Computed values

| Formula | Space group | Functional | VB spin splitting [meV] | Valence-band spin-splitting coefficient α [eV Å] | SOC-induced conduction-band spin splitting [meV] | SOC-induced spin-splitting parameter α (conduction band) [eV Å] |
|---|---|---|---|---|---|---|
| La3NSe3 | C2/m | r2SCAN + SOC | 0.00 | 0.00 | 0.00 | 0.00 |